DFT results

rVV10 predicts that monoclinic Be2Si2PBi3 (C2, No. 5) has a harmonic mean of the directional hole effective masses of 0.147 mₑ.
r2SCAN+rVV10 predicts that cubic K2YO6I (Fm-3m, No. 225) (remark: doubtful) has a harmonic mean of the directional hole effective masses of 1.792 mₑ.
r2SCAN gives Bi2TeO6 (Ccce) a harmonic mean of the directional hole effective masses of 1.808 mₑ.
PBEsol gives monoclinic GaAlB2AsP3 (Pm, No. 6) a harmonic mean of the directional hole effective masses of 0.266 mₑ, a G_VRH of 72.54 GPa, a VRH Young's modulus of 177.0 GPa, a highest Gamma-point phonon wavenumber of the calculated cell of 710.5 cm-1, an enthalpy of mixing ΔH_mix from the Pm end members GaAlB2P4 and GaAlB2As4 of -30.51 meV/atom and a ν_VRH of 0.220.